First-principles data

diffusion of the F interstitial or interstitialcy along the (10-12) twin boundary in WC-type TaN was studied in r²SCAN (remark: not checked against measurements), where its ΔE_seg (reference: same defect in bulk TaN, negative = segregation favored) equals -3.39 eV.